## C12H8N4S2 (space group P21/c), (101) surface
r²SCAN+rVV10 results
surface energy: 0.13 J/m2

## triclinic Mg3MoN4 (space group P1), (13-2) surface plane
r²SCAN results
surface energy: 1.16 J/m2

## orthorhombic Ti3BO (space group Pnma), (001) surface plane
r²SCAN results
surface energy: 2.68 J/m2

## orthorhombic Ge3N4 (space group Imma), (001) surface plane
r²SCAN results
remark: may be polar
surface energy: 1.62 J/m2